Simulation summary

crystal & case & functional & remark & BE(Hf 4f7/2) relative to E_vac of the surface prior to adsorption (single-line experimental calibration) [eV] \\
\hline
HfO2 (amorphous, 6.7 surface OH per nm²) & surface Hf atom (bonded to 6 O, and to C of the adsorbate; 3.3 Å below the adsorbate-free surface's top heavy atom) beside intact adsorbed CO, at a coverage of 0.84/nm² & HSE06 ΔSCF on r2SCAN+rVV10 geometries & its lab check passed, but had no case like this; one small patch, and a learned potential made the glass; its calibration, in a metal, may not carry over; less sure for a transition metal in a compound & 20.80 \\